Simulation summary

Crystal; Symmetry; Theory; Average electron effective mass [m0]
SrAs; P-62m; r2SCAN+rVV10; 0.23